Crystal	Space group	Case	Theory	Remark	Result
BaNbAs	P4/nmm	neutral oxygen interstitial, 24-atom cell, μ<sub>i</sub> = μ<sub>i</sub>(pure element)	DFT (LDA)	doubtful: it includes the strain energy of another functional's geometry	formation energy -4.1 eV
La4PtSeS2	P2/m	neutral S vacancy (site 1 of 2), 32-atom cell	DFT-r2SCAN	-	mean outward NN displacement Δr around the defect 0.004 angstrom; greatest distance moved by any host atom 0.047 angstrom
(100) Hf<sub>2</sub>NiSi<sub>2</sub> surface	P4/mbm	d<sub>slab</sub> = 6.1 Å	DFT-PBEsol	-	CBM depth below vacuum 3.9 eV
MgYHgTl	F-43m	neutral yttrium-on-magnesium antisite defect, supercell of 32 atoms	DFT-PBEsol	-	theoretical gap between the highest occupied and lowest unoccupied levels 0.000 eV
Ga5NP3As	R3m	-	r2SCAN+D3(BJ)	-	formation energy per atom -0.4 eV atom⁻¹
TiVPt<sub>6</sub>	P4/mmm	iron dopant on a vanadium site, site fraction 1/4	DFT-PBEsol	-	density of states N(E) averaged over approximately E<sub>F</sub> ± 0.4 eV 0.899 states/eV per atom; spin polarisation in the vicinity of the Fermi level 22.61 %; total spin magnetic moment of the cell 7.881 μB; largest single-site spin moment (m<sub>max</sub>) 3.334 μB
double perovskite CaHe<sub>2</sub>ZrF<sub>6</sub>	-	-	DFT-PBEsol	-	theoretical direct band gap 6.997 eV
(11-20) BaInGe surface	P3m1	d<sub>slab</sub> = 6.8 Å	mBEEF	-	WF 3.3 eV